| Compound | Space group | System | Theory | Result |
|---|---|---|---|---|
| Cu3Ag3In2 | R-3m | -3% biaxial strain in the (10-10) plane | r2SCAN | lattice parameter c 13.31 angstrom; density ρ 9.732 g/cc; mean nearest-neighbor separation 2.756 angstrom; minimum first-shell coordination distance d_min of Cu 2.756 angstrom; maximum first-shell bond length around copper 2.927 angstrom; εzz (z normal to the (10-10) plane) 3.845 % |
| BaCuSeO6 | P312 | on the lattice of BaCuTeO6 | WC | density of states within about 0.2 eV of the Fermi energy 0.586 states/eV per atom |
| Si₂H₂Cl₄ | P2₁/c, No. 14 | constrained to the Ge₂H₂Cl₄ lattice | rVV10 | electron band mass 1.64 mₑ |
| Ti₈CoPd₃ | P4/mmm, No. 123 | +2% (110) biaxial strain | r2SCAN | net magnetization 0.05 Bohr magnetons per atom |